Relaxed structures from a DFT study of Ga on Mg's site in MgZnSe2 (P-4m2)

They can include metastable forms and reference structures, such as a clean host or a free molecule. Learned potentials proposed many of the starting structures, and made any amorphous part.

A periodic cell (GaMg11Se24Zn12, charge +1), relaxed in r2SCAN+rVV10:
48
Lattice="-4.0806 -8.1612 -5.8158 4.0806 -8.1612 5.8158 -8.1612 4.0806 5.8158" pbc="T T T"
Zn -6.147 -6.158 -2.912
Se -2.053 -12.196 -1.524
Se -6.099 -8.171 -1.522
Se -2.034 -8.163 -1.502
Se -6.123 -4.109 -1.548
Se -2.053 -4.121 -1.545
Mg -4.09 -12.213 0.014
Mg -8.139 -8.171 0.009
Mg -4.076 -8.178 0.034
Ga -12.236 -4.081 0
Mg -8.131 -4.095 0.029
Mg -4.09 -4.107 -0.006
Se 0.005 -14.363 1.46
Se -8.123 -6.133 1.531
Se -4.06 -6.127 1.535
Se -4.079 -2.055 1.506
Se -8.129 -2.041 1.516
Se 0.016 -1.963 1.45
Se -4.088 -10.209 1.581
Se 0.026 -10.205 1.56
Se 0.042 -6.111 1.553
Zn -6.134 -10.159 2.946
Zn -2.026 -10.197 2.931
Zn -10.148 -6.079 2.899
Zn -6.087 -6.116 2.929
Zn -2.02 -6.113 2.908
Zn -10.149 -2.086 2.894
Zn -6.1 -2.058 2.919
Zn -2.06 -2.013 2.887
Se -6.095 -8.144 4.328
Se -1.991 -8.15 4.3
Se -6.105 -4.082 4.307
Se -2.01 -4.051 4.261
Se -6.102 -0.019 4.307
Se -6.185 -12.241 4.376
Se 2.123 -8.156 4.368
Mg -4.035 -8.15 5.824
Mg -8.157 -8.138 5.8
Mg -8.136 -4.08 5.837
Mg -4.048 -4.067 5.8
Mg -8.16 -0.024 5.785
Mg 0.006 -8.141 5.872
Se -4.066 -6.102 7.344
Se -0.03 -6.086 7.37
Se -4.058 -2.046 7.357
Zn -6.082 -6.154 8.734
Zn -6.075 -1.993 8.741
Zn -2.07 -6.153 8.757

A periodic cell (GaMg11Se24Zn12, charge -1), relaxed in r2SCAN+rVV10:
48
Lattice="-4.0806 -8.1612 -5.8158 4.0806 -8.1612 5.8158 -8.1612 4.0806 5.8158" pbc="T T T"
Zn -2.064 -10.223 -2.899
Zn -6.204 -6.092 -2.891
Zn -2.064 -6.041 -2.892
Se -2.03 -12.266 -1.533
Se -6.156 -8.153 -1.523
Se -2.038 -8.131 -1.516
Se -6.191 -4.06 -1.491
Se -2.062 -4.028 -1.503
Mg -0.003 -8.153 0.01
Mg -4.093 -8.145 -0.029
Mg -8.296 -4.085 -0.01
Mg -4.117 -4.071 -0.001
Mg -0.017 -4.04 0.009
Ga -10.95 -4.054 0.901
Se -4.062 -10.194 1.472
Se 0.007 -10.204 1.516
Se -8.145 -6.15 1.536
Se -4.072 -6.119 1.52
Se 0.017 -6.107 1.523
Se -8.161 -2.016 1.528
Se -4.123 -2.027 1.517
Se -0.082 -14.216 1.586
Se -0.09 -2.052 1.58
Zn -6.134 -10.225 2.816
Zn -2.039 -10.212 2.885
Zn -6.113 -6.149 2.905
Zn -2.018 -6.13 2.895
Zn -2.121 -2.057 2.929
Zn -6.141 -2.011 2.909
Zn 2.031 -10.088 2.962
Zn 2.04 -6.233 2.973
Se -6.15 -12.264 4.099
Se -6.112 -8.206 4.26
Se -1.998 -8.174 4.27
Se -6.139 -4.084 4.268
Se -2.064 -4.104 4.303
Se -6.152 0.033 4.279
Se 2.237 -8.166 4.383
Mg 0.124 -8.183 5.726
Mg -8.15 -8.176 5.8
Mg -4.058 -8.186 5.772
Mg -4.111 -4.1 5.812
Mg 0.009 -4.096 5.794
Mg -4.116 0.002 5.806
Se -4.143 -6.16 7.285
Se -0.015 -6.156 7.282
Se -4.125 -2.042 7.296
Zn -2.078 -6.133 8.618

A periodic cell (GaMg11Se24Zn12, atomic moments summing to 0.7 μB), relaxed in r2SCAN+rVV10 with forces of up to 0.13 eV/Å left:
48
Lattice="-4.0806 -8.1612 -5.8158 4.0806 -8.1612 5.8158 -8.1612 4.0806 5.8158" pbc="T T T"
Zn -6.117 -6.111 -2.884
Se -2.022 -12.253 -1.511
Se -6.109 -8.161 -1.516
Se -2.021 -8.157 -1.519
Se -6.118 -4.067 -1.504
Se -2.028 -4.066 -1.506
Mg -4.066 -12.242 0.007
Mg -8.147 -8.16 0.009
Mg -4.061 -8.154 0
Ga -12.218 -4.08 0.012
Mg -8.156 -4.075 0.021
Mg -4.072 -4.08 0.01
Se -4.053 -10.195 1.518
Se 0.008 -10.202 1.527
Se -8.148 -6.121 1.534
Se -4.068 -6.12 1.531
Se 0.007 -6.116 1.526
Se -8.151 -2.034 1.538
Se -4.067 -2.041 1.535
Se 0.012 -14.263 1.559
Se 0.011 -2.057 1.559
Zn -6.093 -10.188 2.899
Zn -2.025 -10.197 2.917
Zn -10.176 -6.127 2.93
Zn -6.104 -6.12 2.919
Zn -2.028 -6.122 2.915
Zn -2.039 -2.051 2.931
Zn -10.179 -2.028 2.931
Zn -6.106 -2.043 2.919
Se -6.091 -12.24 4.269
Se -6.106 -8.162 4.299
Se -2.026 -8.16 4.301
Se 2.049 -8.162 4.278
Se -6.109 -4.081 4.302
Se -2.036 -4.093 4.312
Se -6.106 0 4.3
Mg -8.145 -8.16 5.822
Mg -4.067 -8.161 5.823
Mg 0.018 -8.168 5.821
Mg -8.148 -4.078 5.826
Mg -4.074 -4.084 5.833
Mg -8.146 0.003 5.82
Se 0.026 -6.128 7.337
Se -4.064 -2.038 7.346
Se -4.065 -6.127 7.351
Zn -6.111 -6.127 8.719
Zn -2.015 -6.134 8.719
Zn -6.109 -2.032 8.717

A periodic cell (GaMg23Se48Zn24, charge +1), relaxed in r2SCAN+rVV10:
96
Lattice="0 8.1612 11.6317 8.1612 -12.2419 0 8.1612 12.2419 0" pbc="T T T"
Mg 8.152 -4.091 0.001
Mg 4.086 0.003 0.028
Mg 8.156 0.006 0.003
Mg 12.224 0.005 0.031
Mg 4.087 4.095 0
Mg 8.153 4.1 0.01
Mg 12.22 4.096 0.001
Se 8.153 -10.292 1.456
Se 8.157 -6.149 1.52
Se 4.089 -2.045 1.517
Se 8.157 -2.045 1.521
Se 12.223 -2.045 1.518
Se 4.088 2.049 1.52
Se 8.154 2.054 1.532
Se 12.221 2.05 1.523
Se 4.076 6.126 1.529
Se 12.239 6.126 1.531
Se 8.155 6.159 1.528
Se 8.156 10.291 1.454
Zn 6.119 -6.123 2.903
Zn 10.197 -6.124 2.9
Zn 6.131 -2.041 2.916
Zn 10.183 -2.04 2.918
Zn 2.075 2.008 2.897
Zn 6.124 2.045 2.926
Zn 10.182 2.049 2.93
Zn 14.233 2.008 2.902
Zn 6.115 6.127 2.908
Zn 10.199 6.129 2.905
Zn 6.075 10.232 2.895
Zn 10.239 10.234 2.896
Se 6.112 -4.086 4.288
Se 10.199 -4.087 4.287
Se 2.035 -0.002 4.295
Se 6.111 -0.004 4.296
Se 10.199 -0.002 4.297
Se 14.275 -0.005 4.297
Se 2.016 4.057 4.255
Se 6.103 4.095 4.296
Se 10.202 4.099 4.297
Se 14.291 4.057 4.258
Se 6.126 8.192 4.263
Se 10.182 8.193 4.261
Mg 8.155 -4.079 5.805
Mg 4.085 -0.008 5.835
Mg 8.154 0.008 5.815
Mg 12.223 -0.01 5.837
Mg 4.05 4.091 5.811
Mg 8.151 4.09 5.816
Mg 12.253 4.089 5.812
Mg 16.315 4.071 5.803
Mg 4.079 8.171 5.808
Mg 8.154 8.175 5.811
Mg 12.227 8.174 5.805
Mg 8.154 12.243 5.828
Se 8.156 -6.119 7.336
Se 8.157 -2.045 7.346
Se 4.07 2.048 7.335
Se 8.155 2.043 7.336
Se 12.241 2.046 7.336
Se 8.156 6.135 7.337
Se 8.158 10.204 7.35
Se 8.156 14.29 7.34
Se 4.051 6.14 7.356
Se 12.257 6.141 7.354
Se 4.057 10.184 7.376
Se 12.258 10.187 7.375
Zn 6.145 -1.995 8.734
Zn 10.17 -1.996 8.733
Zn 6.114 2.057 8.705
Zn 10.196 2.056 8.706
Zn 2.008 6.088 8.727
Zn 6.116 6.123 8.716
Zn 10.197 6.122 8.719
Zn 14.298 6.089 8.718
Zn 6.12 10.206 8.734
Zn 10.197 10.207 8.735
Zn 6.115 14.276 8.714
Zn 10.197 14.277 8.714
Se 6.104 0.018 10.111
Se 10.203 0.017 10.11
Se 2.042 4.077 10.11
Se 6.119 4.084 10.097
Se 10.187 4.083 10.098
Se 14.263 4.079 10.106
Se 6.1 8.161 10.108
Se 10.214 8.161 10.107
Se 6.12 12.249 10.106
Se 10.188 12.25 10.107
Se 1.951 8.162 10.178
Se 14.357 8.163 10.178
Mg 8.153 0.002 11.6
Mg 4.089 4.072 11.627
Mg 12.216 4.074 11.627
Ga 16.314 8.161 11.627
Mg 8.15 16.323 11.596

A periodic cell (GaMg23Se48Zn24, charge -1), relaxed in r2SCAN+rVV10:
96
Lattice="0 8.1612 11.6317 8.1612 -12.2419 0 8.1612 12.2419 0" pbc="T T T"
Mg 8.157 -4.074 0.001
Mg 3.957 0.004 0.004
Ga 1.294 0.015 0.909
Se 8.161 -6.125 1.508
Se 4.102 -2.076 1.535
Se 8.163 -2.027 1.517
Se 12.226 -2.015 1.511
Se 8.169 2.048 1.508
Se 12.221 2.026 1.504
Se 4.104 2.087 1.535
Se 4.081 6.135 1.514
Se 8.165 6.14 1.507
Se 12.235 6.114 1.512
Se 8.098 -10.129 1.578
Se 8.096 10.154 1.579
Zn 6.117 -6.115 2.891
Zn 10.199 -6.103 2.893
Zn 6.127 -2.048 2.904
Zn 10.203 -2.023 2.89
Zn 10.203 2.048 2.89
Zn 2.033 2.094 2.922
Zn 6.134 2.059 2.891
Zn 14.228 2.061 2.916
Zn 6.125 6.132 2.892
Zn 10.199 6.122 2.901
Zn 6.071 10.198 2.93
Zn 10.193 10.174 2.918
Se 6.123 -4.086 4.287
Se 10.2 -4.065 4.277
Se 2.043 0.007 4.309
Se 6.109 0.013 4.269
Se 10.194 0.015 4.282
Se 14.281 0.014 4.294
Se 2.048 4.123 4.313
Se 6.142 4.093 4.283
Se 10.199 4.085 4.29
Se 14.248 4.1 4.296
Se 6.108 8.149 4.306
Se 10.211 8.138 4.316
Mg 8.163 -4.078 5.816
Mg 4.085 -0.016 5.829
Mg 8.144 0.015 5.8
Mg 12.242 0.025 5.801
Mg 4.104 4.076 5.806
Mg 8.165 4.099 5.827
Mg 12.228 4.116 5.84
Mg 16.299 4.081 5.799
Mg 4.068 8.157 5.823
Mg 8.156 8.159 5.82
Mg 12.251 8.16 5.834
Mg 8.159 12.237 5.82
Se 8.118 -6.134 7.307
Se 8.127 -2.017 7.302
Se 4.083 2.04 7.334
Se 8.164 2.051 7.338
Se 12.233 2.055 7.338
Se 4.11 6.103 7.321
Se 4.11 10.226 7.304
Se 8.162 10.195 7.347
Se 8.161 14.285 7.333
Se 8.159 6.131 7.362
Se 12.25 6.139 7.372
Se 12.262 10.193 7.357
Zn 10.193 -2.051 8.639
Zn 2.021 6.125 8.641
Zn 6.121 2.03 8.726
Zn 10.2 2.038 8.734
Zn 6.112 6.139 8.746
Zn 10.209 6.138 8.735
Zn 6.117 10.19 8.731
Zn 10.214 10.188 8.718
Zn 6.121 14.309 8.719
Zn 10.201 14.29 8.722
Zn 6.136 -2.16 8.802
Zn 14.29 6.252 8.803
Se 2.011 8.16 9.937
Se 6.117 -0.01 10.085
Se 10.206 -0.019 10.083
Se 2.037 4.098 10.082
Se 6.121 4.078 10.104
Se 10.2 4.085 10.111
Se 14.276 4.1 10.086
Se 6.081 8.169 10.139
Se 10.227 8.167 10.126
Se 10.204 12.241 10.097
Se 6.125 12.254 10.09
Se 14.502 8.168 10.237
Mg 8.156 -0.018 11.6
Mg 4.071 4.077 11.619
Mg 12.255 4.1 11.627
Mg 8.159 8.17 11.612
Mg 12.369 8.165 11.557
Mg 12.254 12.231 11.621
Mg 4.083 12.254 11.616
Mg 8.162 12.255 11.622
Mg 8.151 16.361 11.605

A periodic cell (GaMg23Se48Zn24, atomic moments summing to 0.7 μB), relaxed in r2SCAN+rVV10:
96
Lattice="0 8.1612 11.6317 8.1612 -12.2419 0 8.1612 12.2419 0" pbc="T T T"
Ga 8.158 -12.238 0
Mg 4.081 -4.081 0
Mg 8.162 -4.079 0.001
Mg 12.243 -4.082 -0.001
Mg 4.083 0.002 0.004
Mg 8.162 0.001 0.002
Mg 12.242 -0.001 0.002
Mg 4.082 4.082 -0.001
Mg 12.243 4.079 -0.001
Se 8.162 -6.12 1.527
Se 4.075 -2.04 1.527
Se 8.161 -2.039 1.527
Se 12.246 -2.041 1.527
Se 4.076 2.042 1.527
Se 8.16 2.041 1.524
Se 12.245 2.04 1.527
Se 4.082 6.121 1.526
Se 8.162 6.118 1.525
Se 12.244 6.119 1.525
Se 8.166 -10.174 1.565
Se 8.165 10.178 1.56
Zn 6.122 -6.12 2.906
Zn 10.203 -6.118 2.906
Zn 6.12 -2.04 2.905
Zn 10.203 -2.04 2.905
Zn 2.053 2.05 2.932
Zn 6.121 2.037 2.903
Zn 10.201 2.037 2.902
Zn 14.272 2.046 2.925
Zn 6.122 6.117 2.905
Zn 10.203 6.116 2.904
Zn 6.111 10.194 2.926
Zn 10.213 10.192 2.93
Se 6.122 -4.079 4.286
Se 10.203 -4.078 4.287
Se 2.038 0 4.293
Se 6.121 0 4.287
Se 10.203 0 4.287
Se 14.286 0 4.292
Se 2.047 4.095 4.301
Se 6.127 4.076 4.284
Se 10.199 4.075 4.283
Se 14.276 4.089 4.298
Se 10.205 8.146 4.297
Se 6.118 8.15 4.297
Mg 8.162 -4.081 5.812
Mg 4.08 0.004 5.813
Mg 8.161 0.004 5.812
Mg 12.243 0.006 5.811
Mg -0.001 4.081 5.816
Mg 4.091 4.078 5.815
Mg 8.163 4.084 5.816
Mg 12.232 4.082 5.815
Mg 4.076 8.157 5.818
Mg 8.162 8.158 5.819
Mg 12.246 8.158 5.815
Mg 8.161 12.239 5.82
Se 8.163 -6.12 7.338
Se 8.163 -2.039 7.334
Se 4.082 2.04 7.343
Se 8.162 2.042 7.342
Se 12.242 2.042 7.343
Se 4.09 6.114 7.339
Se 8.161 6.121 7.348
Se 12.234 6.12 7.338
Se 4.092 10.207 7.33
Se 8.162 10.197 7.345
Se 12.235 10.204 7.331
Se 8.163 14.282 7.341
Zn 6.117 -2.027 8.702
Zn 10.211 -2.025 8.699
Zn 6.122 2.039 8.724
Zn 10.202 2.04 8.723
Zn 2.048 6.109 8.706
Zn 6.122 6.119 8.73
Zn 10.201 6.12 8.726
Zn 14.278 6.108 8.706
Zn 6.123 10.2 8.725
Zn 10.203 10.199 8.723
Zn 6.122 14.281 8.722
Zn 10.202 14.281 8.723
Se 6.122 -0.003 10.104
Se 10.203 -0.003 10.104
Se 2.041 4.082 10.104
Se 6.122 4.078 10.107
Se 10.203 4.079 10.106
Se 14.283 4.08 10.104
Se 2.063 8.165 10.07
Se 6.125 8.162 10.107
Se 10.201 8.161 10.107
Se 14.261 8.162 10.066
Se 6.122 12.241 10.104
Se 10.204 12.24 10.103
Mg 8.161 0.004 11.628
Mg 8.163 12.241 11.629
Mg 8.161 16.318 11.628

A periodic cell (GaMg11Se24Zn12, charge -1), relaxed in r2SCAN+rVV10:
48
Lattice="-4.0806 -8.1612 -5.8158 4.0806 -8.1612 5.8158 -8.1612 4.0806 5.8158" pbc="T T T"
Zn -2.204 -10.166 -2.92
Zn -6.127 -6.103 -2.786
Zn -2.072 -6.095 -2.773
Se -2.099 -12.219 -1.536
Se -2.049 -8.172 -1.452
Se -6.165 -8.178 -1.448
Se -6.187 -4.044 -1.425
Se -2.042 -4.042 -1.436
Mg -0.034 -12.386 0.001
Mg -4.103 -8.148 0.031
Mg -4.107 -4.043 0.046
Mg -8.197 -8.16 0.063
Mg -0.015 -8.18 0.055
Mg -8.238 -4.088 0.1
Mg -0.017 -3.924 0.108
Se -0.022 -10.277 1.491
Se -4.071 -10.203 1.539
Se -0.061 -6.082 1.507
Se -0.034 -1.809 1.452
Se -8.212 -6.133 1.607
Se -4.104 -6.102 1.551
Se -8.205 -2.032 1.599
Se -4.094 -2.031 1.6
Se -0.013 -14.26 1.754
Zn 2.004 -10.258 2.889
Zn -6.099 -10.243 2.928
Zn -2.028 -10.223 2.924
Zn -6.138 -6.134 2.946
Zn -2.062 -6.113 2.943
Zn 1.95 -6.122 2.907
Zn -1.948 -2.011 2.883
Zn -6.146 -2.057 2.963
Se 1.965 -8.227 4.242
Se -6.109 -12.325 4.295
Se -6.092 -8.169 4.312
Se -2.025 -8.172 4.313
Se -6.138 -4.1 4.34
Se -2.047 -4.066 4.311
Se -6.156 -0.025 4.352
Ga -8.195 -10.976 4.975
Mg -4.069 -8.186 5.843
Mg -4.078 -4.099 5.838
Mg -0.012 -4.095 5.842
Mg 0.021 -8.179 5.861
Se -4.078 -6.146 7.36
Se 0.022 -6.133 7.376
Se -4.111 -2.064 7.36
Zn -2.029 -6.188 8.743

A periodic cell (GaMg11Se24Zn12, charge +1), relaxed in HSE06 with forces of up to 0.11 eV/Å left:
48
Lattice="-4.0806 -8.1612 -5.8158 4.0806 -8.1612 5.8158 -8.1612 4.0806 5.8158" pbc="T T T"
Zn -6.147 -6.158 -2.909
Se -2.054 -12.196 -1.519
Se -6.098 -8.171 -1.516
Se -2.034 -8.163 -1.497
Se -6.122 -4.109 -1.542
Se -2.054 -4.121 -1.539
Mg -4.091 -12.213 0.015
Mg -8.138 -8.171 0.009
Mg -4.077 -8.178 0.034
Ga -12.236 -4.081 0
Mg -8.129 -4.095 0.029
Mg -4.091 -4.107 -0.005
Se 0.015 -1.963 1.445
Se 0.004 -14.363 1.456
Se -8.123 -6.133 1.525
Se -4.059 -6.127 1.53
Se 0.04 -6.112 1.549
Se -4.079 -2.055 1.501
Se -8.129 -2.041 1.511
Se -4.087 -10.21 1.575
Se 0.024 -10.205 1.556
Zn -6.133 -10.158 2.945
Zn -2.026 -10.197 2.933
Zn -10.148 -6.08 2.899
Zn -6.086 -6.115 2.927
Zn -2.02 -6.113 2.911
Zn -10.15 -2.086 2.894
Zn -6.1 -2.057 2.918
Zn -2.06 -2.013 2.889
Se -6.095 -8.143 4.333
Se -1.99 -8.15 4.305
Se -6.104 -4.081 4.312
Se -2.009 -4.051 4.266
Se -6.101 -0.018 4.311
Se -6.184 -12.241 4.381
Se 2.123 -8.156 4.373
Mg -4.034 -8.15 5.824
Mg -8.157 -8.138 5.8
Mg -8.136 -4.08 5.837
Mg -4.047 -4.067 5.8
Mg -8.16 -0.024 5.785
Mg 0.006 -8.141 5.872
Se -4.066 -6.102 7.338
Se -0.03 -6.086 7.364
Se -4.058 -2.047 7.351
Zn -6.082 -6.154 8.734
Zn -6.076 -1.994 8.741
Zn -2.069 -6.152 8.756

A periodic cell (GaMg11Se24Zn12, charge -1), relaxed in HSE06:
48
Lattice="-4.0806 -8.1612 -5.8158 4.0806 -8.1612 5.8158 -8.1612 4.0806 5.8158" pbc="T T T"
Zn -2.064 -10.234 -2.895
Zn -6.206 -6.09 -2.887
Zn -2.066 -6.034 -2.887
Se -2.029 -12.28 -1.526
Se -6.155 -8.154 -1.517
Se -2.031 -8.134 -1.526
Se -6.181 -4.059 -1.48
Se -2.062 -4.016 -1.499
Mg -0.007 -8.156 0.012
Mg -4.083 -8.143 -0.035
Mg -8.296 -4.085 -0.013
Mg -4.11 -4.071 0.001
Mg -0.019 -4.042 0.005
Ga -10.961 -4.054 0.898
Se -4.064 -10.186 1.464
Se 0.004 -10.211 1.507
Se -8.151 -6.142 1.533
Se -4.079 -6.121 1.516
Se 0.02 -6.104 1.512
Se -8.167 -2.024 1.527
Se -4.114 -2.022 1.512
Se -0.082 -14.209 1.585
Se -0.084 -2.059 1.57
Zn -6.139 -10.225 2.813
Zn -2.04 -10.215 2.886
Zn -6.118 -6.145 2.909
Zn -2.019 -6.13 2.889
Zn -2.11 -2.058 2.931
Zn -6.139 -2.012 2.906
Zn 2.025 -10.08 2.964
Zn 2.04 -6.242 2.973
Se -6.155 -12.264 4.105
Se -6.111 -8.207 4.263
Se -2.008 -8.172 4.277
Se -6.142 -4.08 4.279
Se -2.063 -4.107 4.313
Se -6.151 0.034 4.283
Se 2.255 -8.166 4.401
Mg 0.127 -8.185 5.715
Mg -8.149 -8.176 5.797
Mg -4.063 -8.188 5.777
Mg -4.112 -4.099 5.817
Mg 0.011 -4.094 5.799
Mg -4.116 0.008 5.808
Se -4.148 -6.16 7.285
Se -0.013 -6.164 7.269
Se -4.128 -2.037 7.29
Zn -2.079 -6.134 8.615

A periodic cell (GaMg11Se24Zn12, net moment 1 μB), relaxed in HSE06:
48
Lattice="-4.0806 -8.1612 -5.8158 4.0806 -8.1612 5.8158 -8.1612 4.0806 5.8158" pbc="T T T"
Ga -4.073 -8.152 -5.802
Zn -6.123 -6.115 -2.884
Se -2.022 -12.252 -1.509
Se -6.102 -8.163 -1.514
Se -2.019 -8.16 -1.514
Se -6.111 -4.072 -1.504
Se -2.023 -4.07 -1.507
Mg -4.067 -12.24 0.006
Mg -8.139 -8.161 0.007
Mg -4.062 -8.157 0.004
Mg -8.145 -4.079 0.021
Mg -4.066 -4.08 0.007
Se -4.062 -10.197 1.521
Se 0.004 -10.2 1.524
Se -8.146 -6.123 1.531
Se -4.068 -6.12 1.528
Se 0.005 -6.116 1.519
Se -8.146 -2.036 1.533
Se -4.063 -2.041 1.529
Se 0.014 -14.233 1.576
Se 0.019 -2.076 1.564
Zn -6.102 -10.189 2.906
Zn -2.028 -10.204 2.915
Zn -10.172 -6.127 2.927
Zn -6.105 -6.118 2.918
Zn -2.026 -6.127 2.912
Zn -10.172 -2.034 2.929
Zn -6.103 -2.044 2.915
Zn -2.034 -2.05 2.925
Se -6.072 -12.244 4.269
Se -6.104 -8.16 4.304
Se -2.028 -8.165 4.299
Se 2.015 -8.161 4.258
Se -6.105 -4.079 4.305
Se -2.029 -4.093 4.306
Se -6.099 -0.001 4.301
Mg -8.146 -8.155 5.82
Mg -4.063 -8.161 5.823
Mg 0.008 -8.166 5.822
Mg -8.145 -4.078 5.826
Mg -4.065 -4.081 5.829
Mg -8.141 0.001 5.815
Se -4.069 -6.124 7.345
Se 0.022 -6.124 7.335
Se -4.069 -2.038 7.345
Zn -6.116 -6.13 8.718
Zn -2.021 -6.135 8.716
Zn -6.117 -2.028 8.715

A periodic cell (GaMg11Se24Zn12, charge +1), relaxed in DD-RSH-CAM:
48
Lattice="-4.0806 -8.1612 -5.8158 4.0806 -8.1612 5.8158 -8.1612 4.0806 5.8158" pbc="T T T"
Zn -6.147 -6.158 -2.909
Se -2.053 -12.196 -1.506
Se -6.098 -8.171 -1.504
Se -2.034 -8.163 -1.485
Se -6.122 -4.109 -1.529
Se -2.053 -4.121 -1.527
Mg -4.09 -12.213 0.015
Mg -8.139 -8.172 0.009
Mg -4.076 -8.178 0.034
Ga -12.236 -4.081 0
Mg -8.13 -4.095 0.029
Mg -4.09 -4.107 -0.005
Se 0.004 -14.363 1.443
Se 0.015 -1.963 1.432
Se 0.024 -10.205 1.543
Se -8.123 -6.133 1.512
Se -4.059 -6.128 1.518
Se 0.04 -6.112 1.536
Se -4.079 -2.055 1.489
Se -8.129 -2.041 1.498
Se -4.088 -10.21 1.563
Zn -6.134 -10.158 2.945
Zn -2.026 -10.197 2.933
Zn -10.148 -6.08 2.899
Zn -6.087 -6.114 2.928
Zn -2.02 -6.113 2.911
Zn -10.15 -2.086 2.894
Zn -6.1 -2.056 2.918
Zn -2.06 -2.013 2.889
Se -6.095 -8.143 4.345
Se -1.99 -8.15 4.318
Se -6.104 -4.08 4.324
Se -2.009 -4.051 4.279
Se -6.101 -0.018 4.324
Se -6.184 -12.24 4.393
Se 2.123 -8.156 4.385
Mg -4.035 -8.151 5.824
Mg -8.157 -8.138 5.8
Mg -8.136 -4.08 5.837
Mg -4.047 -4.067 5.8
Mg -8.16 -0.024 5.785
Mg 0.006 -8.141 5.872
Se -4.067 -6.102 7.326
Se -4.058 -2.047 7.339
Se -0.03 -6.086 7.352
Zn -6.083 -6.154 8.734
Zn -6.076 -1.994 8.741
Zn -2.07 -6.152 8.756

A periodic cell (GaMg11Se24Zn12, charge -1), relaxed in DD-RSH-CAM:
48
Lattice="-4.0806 -8.1612 -5.8158 4.0806 -8.1612 5.8158 -8.1612 4.0806 5.8158" pbc="T T T"
Zn -2.06 -10.229 -2.899
Zn -6.208 -6.09 -2.887
Zn -2.062 -6.039 -2.891
Se -2.03 -12.275 -1.514
Se -6.153 -8.154 -1.503
Se -2.033 -8.133 -1.509
Se -6.184 -4.06 -1.463
Se -2.063 -4.022 -1.487
Mg -0.007 -8.155 0.012
Mg -4.084 -8.143 -0.032
Mg -8.297 -4.085 -0.003
Mg -4.111 -4.071 0.001
Mg -0.021 -4.046 0.004
Ga -10.973 -4.054 0.89
Se -4.066 -10.187 1.452
Se 0.006 -10.209 1.494
Se -8.146 -6.149 1.517
Se -4.077 -6.12 1.501
Se 0.022 -6.105 1.499
Se -8.161 -2.017 1.51
Se -4.114 -2.023 1.496
Se -0.083 -14.205 1.569
Se -0.084 -2.064 1.555
Zn -6.141 -10.22 2.814
Zn -2.04 -10.217 2.887
Zn -6.115 -6.145 2.909
Zn -2.018 -6.129 2.889
Zn -2.111 -2.057 2.93
Zn -6.138 -2.01 2.907
Zn 2.026 -10.083 2.966
Zn 2.042 -6.24 2.975
Se -6.15 -12.264 4.117
Se -6.11 -8.205 4.281
Se -2.006 -8.172 4.288
Se -6.142 -4.08 4.292
Se -2.062 -4.106 4.327
Se -6.15 0.032 4.302
Se 2.249 -8.166 4.417
Mg 0.125 -8.185 5.718
Mg -8.151 -8.173 5.796
Mg -4.06 -8.185 5.776
Mg -4.112 -4.099 5.814
Mg 0.012 -4.093 5.799
Mg -4.114 0.005 5.808
Se -4.149 -6.158 7.269
Se -0.016 -6.163 7.256
Se -4.129 -2.039 7.275
Zn -2.082 -6.139 8.616

A periodic cell (GaMg11Se24Zn12, net moment 1 μB), relaxed in DD-RSH-CAM:
48
Lattice="-4.0806 -8.1612 -5.8158 4.0806 -8.1612 5.8158 -8.1612 4.0806 5.8158" pbc="T T T"
Ga -4.073 -8.152 -5.802
Zn -6.123 -6.115 -2.885
Se -2.022 -12.252 -1.497
Se -6.102 -8.163 -1.501
Se -2.019 -8.16 -1.502
Se -6.111 -4.072 -1.491
Se -2.022 -4.07 -1.495
Mg -4.066 -12.24 0.006
Mg -8.14 -8.161 0.007
Mg -4.061 -8.157 0.004
Mg -8.145 -4.079 0.021
Mg -4.065 -4.08 0.007
Se -4.062 -10.197 1.509
Se 0.004 -10.2 1.511
Se -8.146 -6.123 1.518
Se -4.069 -6.12 1.515
Se 0.005 -6.116 1.506
Se -8.146 -2.036 1.521
Se -4.064 -2.042 1.516
Se 0.014 -14.234 1.563
Se 0.019 -2.076 1.551
Zn -6.103 -10.188 2.907
Zn -2.028 -10.204 2.915
Zn -10.173 -6.127 2.927
Zn -6.105 -6.117 2.918
Zn -2.026 -6.127 2.912
Zn -10.172 -2.034 2.929
Zn -6.103 -2.044 2.915
Zn -2.034 -2.05 2.925
Se -6.073 -12.244 4.281
Se -6.104 -8.159 4.316
Se -2.028 -8.165 4.312
Se 2.015 -8.161 4.27
Se -6.105 -4.079 4.318
Se -2.029 -4.093 4.319
Se -6.099 -0.001 4.313
Mg -8.145 -8.155 5.82
Mg -4.063 -8.161 5.823
Mg 0.009 -8.166 5.822
Mg -8.145 -4.078 5.825
Mg -4.065 -4.081 5.829
Mg -8.141 0.001 5.815
Se -4.07 -6.124 7.332
Se 0.021 -6.125 7.323
Se -4.069 -2.038 7.332
Zn -6.116 -6.13 8.718
Zn -2.022 -6.135 8.716
Zn -6.117 -2.028 8.715
